formula  symmetry  case  measured  method  result
hexagonal MoN  P6_3/mmc  under uniaxial strain of +0.75% in the [0001] direction  unstrained MoN (phase not stated): density = 9180 kg/m³  r2SCAN meta-GGA  a-axis length 2.840 Å; c 11.48 Å; density 9.108 g cm⁻³; average nearest-neighbor distance 2.160 Å; shortest Mo nearest-neighbour distance 2.140 Å; distance from molybdenum to the furthest atom in its first coordination sphere 2.219 Å
orthorhombic MgIr3  Imm2  (001) biaxial strain, ε = -1.5%  -  r2SCAN meta-GGA  a-axis length 2.707 Å; b 8.670 Å; c 4.814 Å; density 17.66 g cm⁻³; average nearest-neighbor distance 2.643 Å; shortest Mg nearest-neighbour distance 2.636 Å
rhombohedral Ba2PtCu  R3m  -  -  r2SCAN meta-GGA  a-axis length 4.502 Å; c 25.22 Å; density 6.001 g cm⁻³; average nearest-neighbor distance 2.941 Å
monoclinic Cd2MnI5Cl  Cm  under uniaxial strain of +1.5% in the [100] direction  -  r2SCAN+rVV10  a-axis length 7.242 Å; b 12.42 Å; c 6.795 Å; density 5.162 g cm⁻³; average nearest-neighbor distance 2.793 Å; shortest Cd nearest-neighbour distance 2.759 Å